Computed values

1. PdAuSn8 (C2): r2SCAN electronic density of states near the Fermi level (within about 0.4 eV) 0.368 states/eV per atom
2. Zr5Al2C3 (C2/m), neutral C vacancy (site 1 of 2), 30-atom cell: r2SCAN electronic density of states near the Fermi level (within about 0.4 eV) 0.380 states/eV per atom
3. KAg (P4/mmm): r2SCAN+D4 electronic density of states near the Fermi level (within about 0.4 eV) 0.159 states/eV per atom
4. W2MoGe2Si4 (Cm), Al substituting for Si (next to 2 Ge, 3 Mo, 3 Si and 2 W), 1 in 12: r2SCAN electronic density of states near the Fermi level (within about 0.4 eV) 0.170 states/eV per atom
5. CaCu5-type SrCu5: r2SCAN+D3(BJ) electronic density of states near the Fermi level (within about 0.4 eV) 0.400 states/eV per atom
6. Hf2Sn2Se4Te3S, 2D form: PBE electronic density of states near the Fermi level (within about 0.4 eV) 0.266 states/eV per atom
7. half-Heusler MgCuBi (F-43m), Te substituting for Bi, 1 in 8: PBEsol electronic density of states near the Fermi level (within about 0.4 eV) 0.220 states/eV per atom
8. KTiPBr2 (P-6m2), Se substituting for P, 1 in 7: PBEsol electronic density of states near the Fermi level (within about 0.4 eV) 0.268 states/eV per atom